Simulation summary

* gaseous VI3⁻, quartet, anion of: vanadium triiodide: ωB97X-D3(BJ) centre-to-ligand V–I distance 2.633 Å, angle between two V–I bonds 118 degrees
* gaseous VI⁺, quartet, cation of: vanadium monoiodide: ωB97X-D3(BJ) internuclear separation R(V–I) 2.434 Å